Calculated properties

PET-OMat-S (machine-learned potential) run on orthorhombic Ta₃Ga (space group Cmmm, #65) finished: average volume per atom = 17.6 Å³ per atom
PBE run on cubic KRu₂S₆ (space group Fd3̄m, #227) finished: average volume per atom = 23.1 Å³ per atom